DFT results

Task: estimate the r²SCAN on HSE06 geometries result for La on Hf's site next to La on Hf's site in HfO2 [Pca21] (charge -1, spin 1/2, about C1 symmetry, nucleus: O with 2 Hf at 1.99 to 2.13 Å, 1 O at 2.25 Å and 1 La at 2.58 Å, 2.25 Å from the atom with the most spin) (remark: this charge is never the stable one; the defect's images may have set the spin's place; the electron may be partly the host's own; in a test radical the isotropic part was over 25% off the all-electron value).
Answer: isotropic ¹⁷O hyperfine coupling a -65.9 MHz and axial ¹⁷O hyperfine coupling b (A∥ = a + 2b) -65.2 MHz